{"formula": "adsorbate-free Mo(110)", "case": "surface Mo atom (bonded to 10 Mo, and to O of the adsorbate; level with the adsorbate-free surface's top heavy atom; one of 2 alike) beside reacted MeOH (split into CH3O (on Mo) and H (on Mo)), coverage 0.89 × 10¹⁴ cm⁻²", "xc": "r2SCAN+rVV10", "remark": "other products may be lower", "min. Mo-Mo bond distance [Å]": 2.63, "upper end of the Mo–Mo bond-length range [Å]": 3.15, "interatomic distance of the Mo-O bond (substrate to adsorbate) [Å]": 2.11}